At the DFT-PBE level, Fe2CoNi (Pmmm) shows a lowest optical phonon at the zone centre (negative if imaginary) of 129.3 cm⁻¹.
According to MACE-MPA-0 (machine-learned potential), CoPt2Ni (Pmmm) has a lowest optical phonon at the zone centre (negative if imaginary) of 82.29 cm⁻¹.